Simulation summary

the reaction CCHCHCO* → CCHCHC* + O* on Rh(211)
functional: r2SCAN+rVV10//rev-vdW-DF2
remark: not checked against measurements; the slab's lower magnetic state isn't used
ΔEr (each adsorbed species calculated separately): -0.28 eV

hydroxylated (101) face of α-cristobalite (SiO₂) bearing 4.9 Q³ silanols per nm², etch step (*O)3Si(NH2) + HCl(g) → (*O)2SiCl(NH2) + *OH (HCl breaking the Si-O back bond), 1.63 nm² surface cell
functional: transition-state theory on HSE06-D3(BJ)//r2SCAN+rVV10
remark: r2SCAN+rVV10 missed its lab check on barriers
log10 of the forward rate per vacant site (s⁻¹) from the gas at a reactant partial pressure of 1 Torr and 25 °C: -18.5
log10 of the forward rate per vacant site (s⁻¹) from the gas at a reactant partial pressure of 1 Torr and 250 °C: -9.7
log10 of the forward rate per vacant site (s⁻¹) from the gas at a reactant partial pressure of 1 Torr and 600 °C: -5.0
log10 k (k in s⁻¹, reaction from the adsorbed state, 25 °C): -15.3
log10 k (k in s⁻¹, reaction from the adsorbed state, 250 °C): -3.9
log10 k (k in s⁻¹, reaction from the adsorbed state, 600 °C): 2.2

[Ni(C₆H₄NO₂)(H₂O)₄]+ (solvent: water), octahedral, triplet, ligand bound by 1 carboxyl O and 1 ring N; ligand, in any protonation state: picolinate
functional: ωB97M-V/SMD//B3LYP-D4 with no outer waters
HOMO level: -9.919 eV
energy of the lowest unoccupied molecular orbital (which may be diffuse): 0.253 eV
ΔG_solv (implicit solvent): -413.7 kJ/mol
electric dipole moment μ (centre-of-mass origin): 21.88 D

O(2×2)/Ru(0001) surface with hcp-site O at 1/4 ML coverage, surface Ru atom (bonded to O and 9 Ru, and to N of the adsorbate; 1.1 Å below the adsorbate-free surface's top heavy atom; one of 2 alike) beside reacted NF3 (split into FN (on Ru) and 2 × F (on Ru)), at a coverage of 0.99/nm²
functional: r2SCAN ΔSCF on r2SCAN+rVV10 geometries
remark: its lab check passed, but had no case like this; other products may be lower
Ru 3d5/2 BE (vs. EF, one-point calibration to experiment): 280.28 eV
Ru 3d5/2 chemical shift referenced to the substrate's own Ru 3d5/2 line: 0.28 eV
Ru 3d5/2 BE shift from the substrate line (initial-state part only): 0.32 eV
final-state relaxation term in BE(Ru 3d5/2) − BE(substrate Ru 3d5/2): -0.04 eV